crystal; system; functional; remark; result
Co substituting for Rh at the Σ3 (111)[1-10] symmetric tilt grain boundary in RhAl with the CsCl structure; areal solute density 1/0.61 nm⁻²; PBEsol; "not checked against measurements; the fracture surfaces are metastable"; Rice-Wang change in the work of separation per solute atom (negative if embrittling) (solute at its most stable site on either fracture surface) 0.05 eV
Σ5 (210)[001] symmetric tilt grain boundary in CsCl-type NiAl containing interstitial H; areal solute density 1/0.73 nm⁻²; RPBE; not checked against measurements; Rice-Wang change in the work of separation per solute atom (negative if embrittling) (solute at its most stable site on either fracture surface) -0.69 eV
interstitial B at the (211) twin boundary in C11b WSi2; areal solute density 1/0.85 nm⁻²; r²SCAN; not checked against measurements; "Rice-Wang change in the work of separation per solute atom (negative if embrittling) (solute left where the cleavage finds it) -0.35 eV; change in the work of separation per area (solute left where the cleavage finds it) -0.07 J/m²; free-surface segregation energy from an interstitial site in bulk WSi2 (negative if bound) (solute left where the cleavage finds it) -2.46 eV"
B substituting for Si at the (131) twin boundary in C54 TiSi2; one solute atom per 0.73 nm², with a the shortest axis and c the longest; PBEsol; not checked against measurements; Rice-Wang change in the work of separation per solute atom (negative if embrittling) (solute left where the cleavage finds it) 0.02 eV
Cl occupying Al sites at the coincidence-lattice interface of NiAl(110) against Ta-terminated TaN(0001) (WC structure); interfacial solute density of one atom per 1.51 nm², 13:20 surface cells in coincidence at 16.1°, TaN side strained by 1.5% and -0.6%; r²SCAN; "this method missed its lab check; an idealized interface, with no sites tried inside the TaN; the host has moments that may be an artifact; the conductor would break within itself first"; "Rice-Wang change in the work of separation per solute atom (negative if embrittling) (solute on the NiAl fracture surface) -2.18 eV; change in the work of separation per area (solute on the NiAl fracture surface) -0.23 J/m²"
S substituting for Ti at the coincidence interface of C54 TiSi2(001) with Ta-terminated WC-type TaN(0001); area per solute 1.38 nm², commensurate at 7:19 surface cells, twist angle of 4.2°, in-plane strains of -1.2% and -1.8% in TaN, lattice axes labelled a < b < c; PBEsol; "the same calculation in r2SCAN missed its lab check; an idealized interface, with no sites tried inside the TaN; the conductor would break within itself first"; Rice-Wang change in the work of separation per solute atom (negative if embrittling) (solute on the TaN fracture surface) -3.71 eV
C substituting for Si at the Σ5 (210)[001] symmetric tilt grain boundary in fluorite NiSi2; areal solute density 1/1.30 nm⁻²; PBEsol; "not checked against measurements; the cut leaves faces that lie above the crystal's plain ones"; Rice-Wang change in the work of separation per solute atom (negative if embrittling) (solute at its most stable site on either fracture surface) -0.03 eV
interstitial F at the (114)[1-10] symmetric tilt grain boundary in C11b MoSi2; one solute atom per 0.81 nm²; RPBE; "not checked against measurements; the fracture surfaces are metastable"; Rice-Wang change in the work of separation per solute atom (negative if embrittling) (solute at its most stable site on either fracture surface) -3.67 eV
B at the Σ5 (210)[001] symmetric tilt grain boundary in fcc Cu; one solute atom per 0.86 nm²; RPBE; only its sign in r2SCAN was checked against measurements; Rice-Wang change in the work of separation per solute atom (negative if embrittling) (solute at its most stable site on either fracture surface) 0.53 eV
B in the symmetric tilt Σ3(112)/[1-10] GB of fcc Rh; areal solute density 1/0.71 nm⁻²; RPBE; only its sign in r2SCAN was checked against measurements; Rice-Wang change in the work of separation per solute atom (negative if embrittling) (solute at its most stable site on either fracture surface) 0.20 eV
Th at the Σ5 (310)[001] symmetric tilt grain boundary in fcc Ir; one solute atom per 0.94 nm²; r²SCAN; only its sign was checked against measurements; "Rice-Wang change in the work of separation per solute atom (negative if embrittling) (solute left where the cleavage finds it) -1.16 eV; change in the work of separation per area (solute left where the cleavage finds it) -0.20 J/m²"
niobium at the coincidence-lattice interface of molybdenum (110) with the (0001) face of β-phase Si3N4; solute coverage 1 atom per 1.05 nm², 15:2 coincidence cell, 19.5° rotation, Si3N4 strained 3.6% and 1.5%; RPBE; "the same calculation in r2SCAN missed its lab check; an idealized interface, with no sites tried inside the Si3N4; includes a transfer of charge that parted faces wouldn't have"; Rice-Wang change in the work of separation per solute atom (negative if embrittling) (solute on the Si3N4 fracture surface) 0.79 eV